Zr₂ZnN in Cmcm, (001) slab, thickness t = 6.6 Å; DFT (PBEsol); γ_surf 1.79 J/m^2
Rb2SrSnTe4 in I-42m, (001) surface, 19.9 Å film; SevenNet-0 (machine-learned potential); γ_surf 0.28 J/m^2
YNiAl₃ in Pnma, (010) slab, thickness t = 6.0 Å; DFT (r2SCAN); γ_surf 1.60 J/m^2
ThCr2Si2-type SmCo₂Si₂, (101) slab, thickness t = 7.2 Å; SOGGA (remark: doubtful: it includes the strain energy of another functional's geometry); γ_surf 2.25 J/m^2
iridium diboride in Pmmn, (100) slab, thickness t = 7.8 Å; WC (remark: doubtful: it includes the strain energy of another functional's geometry); γ_surf 2.06 J/m^2
Cs2CuAuI6 in I4/mmm, (100) surface, 8.1 Å film; DFT (PBEsol); γ_surf 0.09 J/m^2
MgS₂ in R-3m, (11-20) slab, thickness t = 3.9 Å; DFT (r2SCAN); γ_surf 0.53 J/m^2
FeCoNi3 in Cmcm, (110) surface, 13.8 Å film; SevenNet-l3i5 (machine-learned potential); γ_surf 2.53 J/m^2
TiFe₃Al₂ in P4/mmm, (110) slab, thickness t = 12.2 Å; PET-OMat-S (machine-learned potential); γ_surf 2.11 J/m^2
GaAl₂P₃ in C222₁, (110) slab, thickness t = 5.2 Å; DFT (LDA) (remark: doubtful: it includes the strain energy of another functional's geometry); γ_surf 1.16 J/m^2
ZrPo in P63/mmc, (10-10) surface, 9.8 Å film; BLYP (remark: doubtful: it includes the strain energy of another functional's geometry); γ_surf 0.33 J/m^2
Ti₅Ni₆Al in Immm, (001) slab, thickness t = 17.9 Å; DFT (r2SCAN); γ_surf 2.02 J/m^2
AgAuS₂ in C2/m, (010) slab, thickness t = 5.4 Å; DFT (r2SCAN); γ_surf 1.09 J/m^2
SrTiIr in P4/nmm, (100) surface, 10.7 Å film; DFT (PBEsol); γ_surf 1.25 J/m^2
Sc₆Al₂O in Fm-3m, (111) slab, thickness t = 10.1 Å; DFT (PBEsol); γ_surf 1.48 J/m^2
Ta₂Mo₅ in R-3m, (10-11) slab, thickness t = 11.4 Å; HSE12s (remark: doubtful: it includes the strain energy of another functional's geometry); γ_surf 3.63 J/m^2
α-sodium monouranate, (100) slab, thickness t = 8.5 Å; hybrid DFT (HSE06); γ_surf 0.53 J/m^2
Hf₅Ru₄In in P4/mmm, (110) slab, thickness t = 4.5 Å; DFT (r2SCAN); γ_surf 1.98 J/m^2
CaNi₄Ge₆ in I-42m, (001) slab, thickness t = 8.7 Å; DFT (r2SCAN); γ_surf 0.68 J/m^2
Y₄N₂Te₃ in C2/m, (010) slab, thickness t = 6.1 Å; AM05 (remark: doubtful: it includes the strain energy of another functional's geometry); γ_surf 0.94 J/m^2
TiAu4 in I4/m, (101) surface, 16.9 Å film; DFT (PBEsol); γ_surf 1.73 J/m^2
IrRh₂Co₄ in C2/m, (100) slab, thickness t = 12.7 Å; hybrid DFT (HSE06) (remark: doubtful: it includes the strain energy of another functional's geometry); γ_surf 1.92 J/m^2
Sc6N5 in C2/m, (110) surface, 9.1 Å film; DFT (PBEsol); γ_surf 2.20 J/m^2
HgSn₃SbAs in P2₁/m, (010) slab, thickness t = 6.1 Å; DFT (PBEsol); γ_surf 0.45 J/m^2